We ran r2SCAN+rVV10 on a shorted Hf0.5Zr0.5O2 FeCAP (Pca21 phase, (001) orientation) with RuAl(110) on both sides (8 cation planes thick, ordered alloy, CsCl-type RuAl strained to fit the film, abrupt single-domain model, polarization counted from cubic fluorite, with 1/2 F added for each outermost cation at its top interface, polarized away from the top interface, at the interface that the polarization points away from) (remark: not checked against measurements) and found that its N_contacts/A for Hf(film)–Ru(electrode) is 3.8 per nm², its minimum Hf(film)–Ru(electrode) interatomic distance d_min is 3.06 Å, its average contact length d_avg from hafnium in the film to ruthenium in the electrode is 3.37 Å, its N_contacts/A for Zr(film)–Ru(electrode) is 3.8 per nm², its minimum Zr(film)–Ru(electrode) interatomic distance d_min is 3.08 Å and its average contact length d_avg from zirconium in the film to ruthenium in the electrode is 3.37 Å.